DFT results

With HSE06, we obtain for the complex formed by Cd replacing Ga and Cd replacing Ga in wurtzite GaN (P6_3mc, no. 186) (charge -1, spin 1/2, about Cs symmetry, nucleus: Ga with 4 N at 1.89 to 1.95 Å, 1.89 Å from the atom with the most spin, mean of 2 alike) (remark: the isotropic part lacks core polarization) a ⁶⁹Ga isotropic hyperfine coupling of -82.4 MHz and a ⁶⁹Ga anisotropic hyperfine parameter b (A∥ = a + 2b) of -1.45 MHz. With PBEsol on HSE06 geometries, we obtain for the complex formed by B replacing Ga and Ga on the As site in cubic GaAs (charge +1, spin 1/2, about Cs symmetry, nucleus: Ga with 3 As at 2.44 to 2.47 Å and 1 Ga at 2.57 Å, 2.57 Å from the atom with the most spin, mean of 2 alike) (remark: probably depends on the cell's size; the isotropic part lacks core polarization) a ⁶⁹Ga isotropic hyperfine coupling of 231 MHz and a ⁶⁹Ga anisotropic hyperfine parameter b (A∥ = a + 2b) of 30.3 MHz. Calculations on the complex formed by S replacing O and a Ga vacancy in beta-Ga2O3 (C2/m, no. 12) (charge 0, spin 1/2, on the Ga site with 4 O at a mean 1.84 Å and the O site with 3 Ga at a mean 1.87 Å, about C1 symmetry, nucleus: Ga with 6 O at 1.93 to 2.05 Å, 3.08 Å from the atom with the most spin) with HSE06 (remark: a lower, rearranged state exists; the isotropic part lacks core polarization) yield a ⁶⁹Ga isotropic hyperfine coupling of 37.1 MHz and a ⁶⁹Ga anisotropic hyperfine parameter b (A∥ = a + 2b) of 2.26 MHz. Calculations on the complex formed by C replacing O and Ga replacing Al in α-Al2O3 (R-3c, no. 167) (charge +1, spin 1/2, about C1 symmetry, nucleus: Ga with 5 O at 1.89 to 2.11 Å and 1 C at 2.01 Å, part of the defect, 2.01 Å from the atom with the most spin) with DD-PBE0 on HSE06 geometries (remark: this charge is never the stable one; the isotropic part lacks core polarization) yield a ⁶⁹Ga isotropic hyperfine coupling of 149 MHz and a ⁶⁹Ga anisotropic hyperfine parameter b (A∥ = a + 2b) of 16.9 MHz. With DD-PBE0 on HSE06 geometries, we obtain for the complex formed by N replacing P and a H interstitial in zinc-blende GaP (charge 0, spin 1/2, about C3v symmetry, nucleus: Ga with 1 H at 2.12 Å and 3 P at 2.33 Å, with the most spin) (remark: the isotropic part lacks core polarization) a ⁶⁹Ga isotropic hyperfine coupling of 1008 MHz and a ⁶⁹Ga anisotropic hyperfine parameter b (A∥ = a + 2b) of 104 MHz.